First-principles data

At the DFT (r2SCAN) level, intermetallic Ta5VPt2 [No. 115] (spins antiparallel between neighbouring (110) planes) shows a DOS within ~0.4 eV of EF of 0.898 states/eV per atom and a maximum local spin moment of 0.984 Bohr magnetons.